First-principles data

Task: estimate the ωB97M-V//ωB97X-D3(BJ) result for the gas-phase dissociation GaMe(iBu)⁻ → GaMe + iBu⁻ (remark: not checked against measurements).
Answer: fragmentation energy at 0 K 2.24 eV

Q: What does ωB97M-V//ωB97X-D3(BJ) give for the gas-phase dissociation MoCl4(OiPr)⁻ → MoCl3(OiPr) + Cl⁻ (remark: not checked against measurements)?
A: The fragmentation energy at 0 K is 2.44 eV.

Q: What does ωB97M-V//ωB97X-D3(BJ) give for the gas-phase dissociation RuO2F⁻ → RuO2 + F⁻ (remark: not checked against measurements)?
A: The fragmentation energy at 0 K is 3.74 eV.

Q: What does ωB97M-V//ωB97X-D3(BJ) give for the gas-phase dissociation GaMe(OSiMe3)⁺ → Ga(OSiMe3) + CH3⁺ (remark: not checked against measurements)?
A: The fragmentation energy at 0 K is 4.20 eV.

Task: estimate the ωB97M-V//ωB97X-D3(BJ) result for the gas-phase dissociation C2F6⁻ (much stretched) → CF3⁻ + CF3 (parent molecule: hexafluoroethane) (remark: not checked against measurements; the ion is at best metastable).
Answer: fragmentation energy at 0 K 1.44 eV

Task: estimate the ωB97M-V//ωB97X-D3(BJ) result for the gas-phase dissociation BCl3(py)⁺ → BCl3⁺ + pyridine (py: pyridine) (remark: not checked against measurements).
Answer: fragmentation energy at 0 K 3.11 eV

Q: What does ωB97M-V//ωB97X-D3(BJ) give for the gas-phase dissociation InF3(C2H4)⁻ → InF2(C2H4) + F⁻ (remark: not checked against measurements)?
A: The fragmentation energy at 0 K is 3.20 eV.

Task: estimate the ωB97M-V//ωB97X-D3(BJ) result for the gas-phase dissociation ZnMe2(OMe2)⁺ → ZnMe(OMe2) + CH3⁺ (remark: not checked against measurements).
Answer: fragmentation energy at 0 K 5.02 eV